Computed values

With PET-OMat-S (machine-learned potential), we obtain for Sc2RuNi [Fm-3m] (remark: without LO-TO splitting) a highest phonon wavenumber at q = 0 (without LO–TO splitting) of 260 cm-1. With PET-OMat-S (machine-learned potential), we obtain for hexagonal Ca2NiSi3 [P-62m] (remark: without LO-TO splitting) a highest phonon wavenumber at q = 0 (without LO–TO splitting) of 435 cm-1. With r²SCAN+D3(BJ), we obtain for C5H8NO3PS [P21/c] (remark: without LO-TO splitting) a highest phonon wavenumber at q = 0 (without LO–TO splitting) of 3219 cm-1. Calculations on tetragonal Ag2MgSe4Ti [I-4] with PET-OMat-S (machine-learned potential) (remark: without LO-TO splitting) yield a highest phonon wavenumber at q = 0 (without LO–TO splitting) of 309 cm-1. Calculations on Ti4InC2O [P-6m2] with MACE-MPA-0 (machine-learned potential) (remark: without LO-TO splitting) yield a highest phonon wavenumber at q = 0 (without LO–TO splitting) of 519 cm-1. With r²SCAN, we obtain for EuLiTeF [P4/nmm] (remark: without LO-TO splitting) a highest phonon wavenumber at q = 0 (without LO–TO splitting) of 386 cm-1. Calculations on In8N3As4Sb [P3m1] with MACE-MPA-0 (machine-learned potential) (remark: without LO-TO splitting) yield a highest phonon wavenumber at q = 0 (without LO–TO splitting) of 509 cm-1. Calculations on orthorhombic CoPt3 [Cmmm] with LDA (remark: without LO-TO splitting) yield a highest phonon wavenumber at q = 0 (without LO–TO splitting) of 231 cm-1. Calculations on LaPd2Al2 [P4/nmm] (+1% biaxial strain in the (001) plane) with PBEsol (remark: without LO-TO splitting) yield a highest phonon wavenumber at q = 0 (without LO–TO splitting) of 311 cm-1. Calculations on Ag2PbS3 [Cmc21] with PET-OMat-S (machine-learned potential) (remark: without LO-TO splitting) yield a highest phonon wavenumber at q = 0 (without LO–TO splitting) of 274 cm-1. Calculations on monoclinic Cl6GaSb [C2] with rev-vdW-DF2 (remark: without LO-TO splitting) yield a highest phonon wavenumber at q = 0 (without LO–TO splitting) of 270 cm-1. With Stillinger-Weber (force field), we obtain for rhombohedral S5TeZn6 [R3] (remark: without LO-TO splitting) a highest phonon wavenumber at q = 0 (without LO–TO splitting) of 454 cm-1. Calculations on ScAuGa [P-62m] with PET-OMAD-S (machine-learned potential) (remark: without LO-TO splitting) yield a highest phonon wavenumber at q = 0 (without LO–TO splitting) of 246 cm-1. Calculations on tetragonal CoGa5Pd4 [P4/mmm] with MACE-MPA-0 (machine-learned potential) (remark: without LO-TO splitting) yield a highest phonon wavenumber at q = 0 (without LO–TO splitting) of 191 cm-1. Calculations on MoCoIrGe [F-43m] with PBEsol (remark: without LO-TO splitting) yield a highest phonon wavenumber at q = 0 (without LO–TO splitting) of 242 cm-1. Calculations on C5As4 [R3c] with rev-vdW-DF2 (remark: without LO-TO splitting) yield a highest phonon wavenumber at q = 0 (without LO–TO splitting) of 1337 cm-1. With PBEsol, we obtain for cubic O3SSr4 [P-43m] (remark: without LO-TO splitting) a highest phonon wavenumber at q = 0 (without LO–TO splitting) of 370 cm-1. With HSE06, we obtain for tetragonal Al4CuNi2Pt [P4mm] (remark: without LO-TO splitting) a highest phonon wavenumber at q = 0 (without LO–TO splitting) of 370 cm-1. Calculations on trigonal AlGa2N2Sb [P3m1] with PET-MAD-S 1.6 (machine-learned potential) (remark: without LO-TO splitting) yield a highest phonon wavenumber at q = 0 (without LO–TO splitting) of 652 cm-1. With rVV10, we obtain for C14H10Ga2Cl4O4 [P-1] (remark: without LO-TO splitting) a highest phonon wavenumber at q = 0 (without LO–TO splitting) of 3123 cm-1. Calculations on rhombohedral AlN5Zr4 [R-3m] with MACE-MPA-0 (machine-learned potential) (remark: without LO-TO splitting) yield a highest phonon wavenumber at q = 0 (without LO–TO splitting) of 604 cm-1. With rVV10, we obtain for tetragonal ClHNa2 [P4/mmm] (remark: without LO-TO splitting) a highest phonon wavenumber at q = 0 (without LO–TO splitting) of 534 cm-1. Calculations on trigonal Mo2Se6V [P-31m] with rVV10 (remark: without LO-TO splitting) yield a highest phonon wavenumber at q = 0 (without LO–TO splitting) of 311 cm-1. With MACE-MPA-0 (machine-learned potential), we obtain for rhombohedral BaCuZn2 [R-3m] (remark: without LO-TO splitting) a highest phonon wavenumber at q = 0 (without LO–TO splitting) of 171 cm-1. With PET-MAD-S 1.6 (machine-learned potential), we obtain for Ge2Te5 [C2/m] (remark: without LO-TO splitting) a highest phonon wavenumber at q = 0 (without LO–TO splitting) of 209 cm-1. Calculations on Y4AgAl3 [Pmm2] with PET-OMat-S (machine-learned potential) (remark: without LO-TO splitting) yield a highest phonon wavenumber at q = 0 (without LO–TO splitting) of 301 cm-1. Calculations on orthorhombic CuPd2Pt2 [Cmcm] with PBEsol (remark: without LO-TO splitting) yield a highest phonon wavenumber at q = 0 (without LO–TO splitting) of 236 cm-1. Calculations on orthorhombic GaHf3N2 [Immm] with PET-OMAD-S (machine-learned potential) (remark: without LO-TO splitting) yield a highest phonon wavenumber at q = 0 (without LO–TO splitting) of 518 cm-1. Calculations on MnPd3Cu4 [Immm] with MACE-MPA-0 (machine-learned potential) (remark: without LO-TO splitting) yield a highest phonon wavenumber at q = 0 (without LO–TO splitting) of 217 cm-1. Calculations on monoclinic Ag2CdS2 [P21/c] with PET-OMAD-S (machine-learned potential) (remark: without LO-TO splitting) yield a highest phonon wavenumber at q = 0 (without LO–TO splitting) of 323 cm-1. Calculations on Ba3LaAg4 [P4/mmm] with PET-OMat-S (machine-learned potential) (remark: without LO-TO splitting) yield a highest phonon wavenumber at q = 0 (without LO–TO splitting) of 94 cm-1. With GAM, we obtain for trigonal BiCu2LaO4 [P-3m1] (remark: without LO-TO splitting) a highest phonon wavenumber at q = 0 (without LO–TO splitting) of 628 cm-1.